Computed values

Task: estimate the DFT-r2SCAN result for Ag3 Au2 In1 [P-3m1].
Answer: volume 18.1 Å³/atom

Task: estimate the r2SCAN+D4 result for Ge2 Li2 S5 [Pmm2].
Answer: volume 20.3 Å³/atom

Task: estimate the DFT-r2SCAN result for Li3Ti4NbO12 [R3].
Answer: volume 10.1 Å³/atom

Q: What does DFT-r2SCAN give for Fe1 O4 Pr1 [P2/c]?
A: The volume is 12.3 Å³/atom.

Task: estimate the r2SCAN+rVV10 result for InAsS [P21/m].
Answer: volume 21.7 Å³/atom

Task: estimate the DFT-r2SCAN result for Cu5 Ga2 Ni1 S8 [I-4m2].
Answer: volume 17.9 Å³/atom

Q: What does r2SCAN+rVV10 give for Hg2 S4 Tl2 Zn1 [C2/c]?
A: The volume is 24.3 Å³/atom.

Q: What does HSE06+D3 give for Ag1 Hg1 Rb1 Te2 [Pnma]?
A: The volume is 30.0 Å³/atom.

Q: What does DFT-r2SCAN give for As3 Ga1 Zn1 [Pnn2]?
A: The volume is 23.2 Å³/atom.

Q: What does HSE06+D3 give for As1 Ga1 In2 Se3 [P3m1]?
A: The volume is 25.1 Å³/atom.

Q: What does DFT-r2SCAN give for Fe1 Ni4 [I4/m]?
A: The volume is 10.8 Å³/atom.

Q: What does DFT-r2SCAN give for Lu2 O6 Pb3 [R-3c]?
A: The volume is 16.6 Å³/atom.